First-principles data

HfTiCu (I4mm), (110) surface, 8.6 Å film
functional: AM05
E_vac − EF: 3.33 eV

LaYInGa (P4mm), (110) surface, 10.4 Å film
functional: DFT (LDA)
E_vac − EF: 3.46 eV

IrSbAs, (001) surface slab, roughly 9 angstroms thick, using the ordered phase's crystallographic axes, outermost arsenic atoms replaced by phosphorus
functional: DFT-PBEsol
E_vac − EF: 4.78 eV

(010) monoclinic SrRhBi surface (P21/m), slab thickness = 4.5 Å
functional: DFT-HSE06
E_vac − EF: 3.24 eV

TiNi3Zn2 (P-3m1), (10-10) surface, 7.1 Å film
functional: DFT (LDA)
E_vac − EF: 4.17 eV

La3Ti2N6, (101) surface slab, ca. 8 Å thick, in the ordered crystal's own setting
functional: DFT-r2SCAN
E_vac − EF: 4.08 eV

(010) monoclinic W4Ni3 surface (Cm), slab thickness = 6.6 Å
functional: SOGGA
remark: doubtful: the cell's symmetry or starting geometry may have kept it from a lower structure
E_vac − EF: 4.33 eV

(001) monoclinic MgAg3ZnGa surface (P21/m), slab thickness = 8.9 Å
functional: WC
remark: doubtful
E_vac − EF: 3.91 eV

(101) tetragonal Sr2Ag surface (I4/mcm), slab thickness = 10.5 Å
functional: DFT-PBEsol
E_vac − EF: 2.63 eV

(101) tetragonal W2Co surface (I4/mcm), slab thickness = 11.1 Å
functional: DFT-PBEsol
E_vac − EF: 4.80 eV

(11-20) trigonal RuRh3Co2 surface (P3m1), slab thickness = 7.9 Å
functional: DFT-PBEsol
E_vac − EF: 4.59 eV

(110) tetragonal Ti4RuAg surface (P4/mmm), slab thickness = 8.5 Å
functional: DFT-HSE06
E_vac − EF: 4.08 eV

(110) tetragonal Sn3Te surface (P4/mmm), slab thickness = 9.2 Å
functional: DFT-PBEsol
E_vac − EF: 4.03 eV

(110) tetragonal Fe2PtPd surface (P4/mmm), slab thickness = 3.8 Å
functional: DFT-PBEsol
E_vac − EF: 4.95 eV

V2S (P4/nmm), sheet, 3 layers
functional: DFT-r2SCAN
E_vac − EF: 4.36 eV

(110) monoclinic Co3CuAl4 surface (P2/m), slab thickness = 11.5 Å
functional: DFT-r2SCAN
E_vac − EF: 4.59 eV